Calculations on a Zn atom (neighbours O at 1.91, 1.99 and 1.99 Å; nearest metal Zn at 2.79 Å; 2.22 Å from the defect) at an O vacancy (charge +1; the missing O was bonded to 3 In and 1 Zn; nearest metals In at 1.9 Å, Zn at 2.2 Å, In at 2.5 Å, In at 2.8 Å and In at 2.9 Å) in amorphous InGaZnO4 of low density (5.53 g/cm³) with LAK on r2SCAN geometries (remark: not checked against measurements; a learned potential made the glass; the isotropic part lacks core polarization; this form is never the stable one in HSE06) yield an isotropic ⁶⁷Zn hyperfine coupling of 170 MHz, a principal ⁶⁷Zn hyperfine value (smallest in size) of 158 MHz, a principal ⁶⁷Zn hyperfine value (middle in size) of 163 MHz and a principal ⁶⁷Zn hyperfine value (largest in size) of 189 MHz.